Calculated properties

- Sc2Ni21B6 in Fm-3m: r2SCAN (remark: metallic, and in good metals electrons carry most of the heat) Pugh's ductility index (B/G) 2.43, longitudinal wave speed c_L 6.66 km s⁻¹, sound velocity v_T (shear mode) 3.43 km s⁻¹, mean sound velocity v_m 3.84 km s⁻¹, Debye characteristic temperature 533 K, minimum lattice thermal conductivity 1.6 W/(m K)
- Nb2S9 in P-1: r²SCAN+rVV10 Pugh's ductility index (B/G) 1.87, longitudinal wave speed c_L 3.39 km s⁻¹, sound velocity v_T (shear mode) 1.90 km s⁻¹, mean sound velocity v_m 2.11 km s⁻¹, Debye characteristic temperature 223 K, minimum lattice thermal conductivity 0.50 W/(m K)